compound & symmetry & case & theory & remark & result \\
\hline
clean, 2×1-reconstructed (001) face of silicon & - & band of the symmetric Sn-H stretch of SnH2 bonded to Ge (one mode per cell) at the reacting site after the step SnH4(g) → SnH3* + H* (at neighbouring atoms of two dimers in one row (bare Si and bare Ge)), supercell cross-section 2.4 nm² & r2SCAN+rVV10 & the product may have lower forms & wave number (harmonic) 1870 cm⁻¹; band position with Morse anharmonic correction 1804 cm⁻¹; harmonic wavenumber with deuterium substituted for hydrogen 1326 cm⁻¹ \\
indium zinc oxide (amorphous, 2 In per 1 Zn) & - & O atom (bonded to 4 Zn at 1.91 to 2.01 Å), defect-free, melt-quenched sample 8 & LAK on r2SCAN geometries & such values missed their lab check; a learned potential made the glass & ¹⁷O quadrupolar coupling constant C_Q 2.31 MHz \\
a layer of atomic O on the Co/Si-terminated CoSi2(110) surface & - & 9.9 O atoms/nm² & BEEF-vdW on rescaled rev-vdW-DF2 geometries & the same calculation in rev-vdW-DF2 missed its lab check on pure metals & reaction energy per O atom for H$_2$O(g) → O* + H$_2$(g), negative if exothermic -1.17 eV \\
ruthenium & Fm$\bar{3}$m & one-dimensional strain normal to (111), laterally clamped & r2SCAN meta-GGA & run without spin, though a magnetic state lies lower at the highest stress; past the first instability in r2SCAN & true stress in tension at 24% strain 53.1 GPa \\